gaseous Sn(dmae)2⁻, doublet, rearranged, anion of: bis(2-dimethylaminoethoxo)tin by ωB97X-D3(BJ) (remark: the ion is at best metastable) -> shortest Sn-O distance 2.074 Å, shortest Sn-N distance 4.956 Å